Relaxed structures from a DFT study of Hf on La's site next to interstitial O in La2O3 (P-3m1)

They can include metastable forms, forms that only their symmetry keeps from distorting, and reference structures, such as a clean host or a free molecule. Many lattices were held, and may come from another functional. Learned potentials proposed many of the starting structures, and made any amorphous part.

A supercell with the defect (1 Hf, 27 La and 43 O atoms, charge -1), relaxed in r2SCAN:
71
Lattice="9.8381 -3.408 0 1.9676 -10.224 -6.127 -1.9676 10.224 -6.127" pbc="T T T"
La 7.957 -4.539 -10.771
La 1.927 -1.154 -10.76
La 5.892 -1.085 -10.763
Hf 0.009 2.267 -10.407
O 3.923 -2.272 -10.084
O 8.104 -2.134 -10.131
O 1.745 1.26 -10.11
O 9.845 -5.749 -9.985
O 5.834 1.174 -9.987
O 5.774 -7.96 -8.339
O 9.87 -8.016 -8.27
O 3.899 -4.578 -8.329
O 7.92 -4.491 -8.336
O 5.933 -1.184 -8.322
O 1.968 -1.121 -8.289
O 7.922 2.185 -8.339
O 3.878 2.274 -8.258
O 0.007 2.265 -8.182
La 5.922 -5.669 -7.665
La 3.936 -2.301 -7.656
La 7.804 -9.068 -7.649
La 1.978 -5.795 -7.587
La 9.844 -5.716 -7.611
La 7.862 -2.29 -7.589
La 1.99 1.108 -7.566
La 5.896 1.124 -7.615
La 0.018 4.558 -7.58
La 3.972 4.579 -7.595
O 1.964 -7.94 -6.217
O 3.95 -0.048 -6.195
O 5.943 3.421 -6.186
O 5.843 -10.194 -6.055
O 9.355 -10.001 -6.094
O 7.839 -6.839 -6.14
O 4.382 -6.542 -6.079
O 1.999 -3.504 -6.102
O 9.816 -3.473 -6.148
O 5.885 -3.426 -6.148
O 7.822 0.012 -6.146
O 1.992 3.45 -6.134
O 7.927 6.308 -6.088
O 0.005 6.835 -6.148
O 3.997 6.894 -6.096
La -0.005 2.271 -4.743
La 9.793 -8.032 -4.639
La 5.87 -7.888 -4.605
La 3.977 -4.586 -4.633
La 7.889 -4.526 -4.575
La 1.966 -1.165 -4.611
La 5.898 -1.14 -4.609
La 7.874 2.246 -4.581
La 3.897 2.283 -4.616
La 1.973 5.685 -4.612
O 1.972 1.097 -4.102
O 1.987 -5.951 -3.997
O 9.832 -5.727 -3.997
O 3.94 -2.288 -3.958
O 7.84 -2.269 -4.03
O 5.87 1.15 -3.987
O 0.004 4.566 -4.036
O 3.981 4.562 -4.025
O 5.958 -5.647 -3.833
O 0.009 2.264 -2.521
O 3.912 -4.538 -2.159
O 1.987 -1.088 -2.198
O 5.916 -1.149 -2.18
O 7.904 -4.456 -2.142
La 9.85 -5.719 -1.527
La 3.936 -2.251 -1.527
La 1.837 1.182 -1.453
La 7.95 -2.181 -1.446

A supercell with the defect (1 Hf, 27 La and 43 O atoms, charge -1), relaxed in HSE06:
71
Lattice="9.8381 -3.408 0 1.9676 -10.224 -6.127 -1.9676 10.224 -6.127" pbc="T T T"
La 7.96 -4.547 -10.764
La 1.924 -1.162 -10.756
La 5.884 -1.077 -10.761
Hf 0.007 2.266 -10.413
O 3.921 -2.278 -10.08
O 8.107 -2.136 -10.132
O 1.741 1.263 -10.11
O 9.842 -5.761 -9.981
O 5.826 1.181 -9.98
O 5.768 -7.96 -8.333
O 9.869 -8.022 -8.27
O 3.901 -4.578 -8.328
O 7.921 -4.491 -8.338
O 5.933 -1.18 -8.329
O 1.965 -1.121 -8.293
O 7.919 2.182 -8.338
O 3.872 2.279 -8.262
O 0.006 2.265 -8.184
La 5.921 -5.668 -7.665
La 3.937 -2.296 -7.667
La 7.804 -9.068 -7.649
La 1.98 -5.789 -7.601
La 9.842 -5.717 -7.621
La 7.861 -2.289 -7.604
La 1.988 1.107 -7.579
La 5.889 1.127 -7.624
La 0.018 4.556 -7.594
La 3.974 4.581 -7.604
O 1.964 -7.94 -6.218
O 5.888 -3.415 -6.152
O 3.947 -0.045 -6.207
O 5.938 3.425 -6.195
O 0.011 6.827 -6.151
O 9.325 -9.991 -6.08
O 7.842 -6.84 -6.143
O 4.404 -6.521 -6.064
O 1.998 -3.507 -6.103
O 9.812 -3.467 -6.143
O 7.824 0.008 -6.136
O 1.983 3.45 -6.126
O 7.931 6.279 -6.076
O 3.997 6.894 -6.103
O 5.839 -10.201 -6.047
La -0.006 2.271 -4.733
La 9.783 -8.033 -4.63
La 5.867 -7.878 -4.597
La 3.982 -4.585 -4.631
La 7.895 -4.519 -4.563
La 1.963 -1.167 -4.601
La 5.899 -1.138 -4.602
La 7.873 2.237 -4.569
La 3.891 2.284 -4.602
La 1.972 5.681 -4.601
O 1.971 1.094 -4.096
O 1.985 -5.955 -3.997
O 9.831 -5.725 -3.992
O 3.94 -2.283 -3.958
O 7.837 -2.266 -4.019
O 5.866 1.152 -3.985
O 0.003 4.566 -4.023
O 3.979 4.559 -4.02
O 5.966 -5.64 -3.828
O 0.01 2.263 -2.515
O 3.911 -4.539 -2.167
O 1.986 -1.092 -2.2
O 5.913 -1.146 -2.182
O 7.909 -4.452 -2.141
La 9.848 -5.722 -1.526
La 3.935 -2.256 -1.54
La 7.941 -2.181 -1.461
La 1.835 1.175 -1.47

A supercell with the defect (1 Hf, 27 La and 43 O atoms, charge -1), relaxed in PBEsol:
71
Lattice="9.8381 -3.408 0 1.9676 -10.224 -6.127 -1.9676 10.224 -6.127" pbc="T T T"
La 7.962 -4.544 -10.764
La 1.925 -1.161 -10.76
La 5.882 -1.077 -10.762
Hf 0.008 2.266 -10.41
O 3.921 -2.279 -10.078
O 8.099 -2.139 -10.124
O 1.749 1.258 -10.105
O 9.844 -5.758 -9.981
O 5.828 1.178 -9.978
O 5.769 -7.957 -8.336
O 9.866 -8.021 -8.276
O 3.904 -4.579 -8.332
O 7.924 -4.493 -8.336
O 5.929 -1.177 -8.325
O 1.963 -1.123 -8.299
O 7.915 2.182 -8.339
O 3.874 2.281 -8.265
O 0.006 2.264 -8.178
La 5.923 -5.666 -7.663
La 3.934 -2.297 -7.665
La 7.802 -9.067 -7.649
La 1.979 -5.786 -7.606
La 9.845 -5.718 -7.62
La 7.859 -2.288 -7.602
La 1.99 1.104 -7.579
La 5.888 1.128 -7.621
La 0.018 4.557 -7.593
La 3.978 4.582 -7.603
O 1.963 -7.94 -6.228
O 5.887 -3.419 -6.153
O 3.935 -0.041 -6.21
O 5.939 3.432 -6.198
O 0.008 6.825 -6.152
O 9.326 -9.99 -6.078
O 7.838 -6.849 -6.14
O 4.402 -6.52 -6.06
O 1.999 -3.505 -6.113
O 9.818 -3.47 -6.138
O 7.823 0.01 -6.132
O 1.985 3.449 -6.116
O 7.929 6.28 -6.071
O 3.999 6.898 -6.112
O 5.85 -10.205 -6.049
La -0.006 2.272 -4.74
La 9.782 -8.035 -4.632
La 5.868 -7.879 -4.6
La 3.982 -4.586 -4.632
La 7.897 -4.521 -4.567
La 1.961 -1.166 -4.603
La 5.899 -1.137 -4.605
La 7.871 2.237 -4.572
La 3.888 2.288 -4.603
La 1.972 5.68 -4.604
O 1.969 1.095 -4.077
O 1.984 -5.947 -3.991
O 9.832 -5.729 -3.99
O 3.94 -2.284 -3.956
O 7.837 -2.267 -4.016
O 5.862 1.153 -3.986
O 0.003 4.567 -4.016
O 3.981 4.562 -4.016
O 5.966 -5.64 -3.829
O 0.007 2.264 -2.522
O 3.914 -4.541 -2.168
O 1.984 -1.094 -2.199
O 5.913 -1.144 -2.19
O 7.909 -4.453 -2.149
La 9.847 -5.724 -1.524
La 3.938 -2.257 -1.539
La 7.938 -2.182 -1.466
La 1.835 1.176 -1.479

A supercell with the defect (1 Hf, 27 La and 43 O atoms, charge -1), relaxed in RPBE:
71
Lattice="9.8381 -3.408 0 1.9676 -10.224 -6.127 -1.9676 10.224 -6.127" pbc="T T T"
La 7.959 -4.54 -10.771
La 1.929 -1.157 -10.76
La 5.892 -1.085 -10.764
Hf 0.011 2.266 -10.405
O 3.925 -2.272 -10.086
O 8.096 -2.139 -10.125
O 1.756 1.254 -10.103
O 9.845 -5.754 -9.985
O 5.831 1.175 -9.984
O 5.77 -7.96 -8.339
O 9.869 -8.022 -8.271
O 3.899 -4.58 -8.329
O 7.92 -4.493 -8.333
O 5.933 -1.185 -8.321
O 1.969 -1.125 -8.283
O 7.922 2.187 -8.333
O 3.878 2.276 -8.252
O 0.009 2.264 -8.16
La 5.923 -5.669 -7.662
La 3.938 -2.302 -7.654
La 7.801 -9.067 -7.647
La 1.978 -5.789 -7.596
La 9.843 -5.72 -7.609
La 7.858 -2.293 -7.586
La 1.996 1.102 -7.561
La 5.896 1.123 -7.612
La 0.022 4.564 -7.576
La 3.975 4.581 -7.594
O 1.963 -7.937 -6.227
O 5.883 -3.427 -6.153
O 3.957 -0.053 -6.202
O 5.944 3.424 -6.186
O 0.011 6.841 -6.156
O 5.838 -10.193 -6.06
O 9.35 -10 -6.086
O 7.839 -6.84 -6.143
O 4.386 -6.542 -6.069
O 1.996 -3.512 -6.105
O 9.812 -3.485 -6.143
O 7.813 0.016 -6.139
O 2 3.463 -6.129
O 7.931 6.307 -6.079
O 4.001 6.897 -6.098
La -0.006 2.272 -4.752
La 9.793 -8.034 -4.638
La 5.871 -7.887 -4.603
La 3.979 -4.586 -4.634
La 7.893 -4.526 -4.577
La 1.964 -1.168 -4.616
La 5.895 -1.137 -4.613
La 7.869 2.244 -4.584
La 3.897 2.289 -4.619
La 1.977 5.685 -4.615
O 1.974 1.096 -4.12
O 1.988 -5.941 -3.99
O 9.833 -5.732 -3.997
O 3.938 -2.288 -3.962
O 7.837 -2.269 -4.037
O 5.865 1.152 -3.988
O 0.004 4.569 -4.044
O 3.984 4.565 -4.023
O 5.964 -5.645 -3.832
O 0.013 2.263 -2.529
O 3.916 -4.534 -2.158
O 1.986 -1.084 -2.202
O 5.915 -1.148 -2.181
O 7.909 -4.451 -2.141
La 9.851 -5.72 -1.524
La 3.935 -2.249 -1.528
La 7.945 -2.181 -1.455
La 1.84 1.179 -1.459
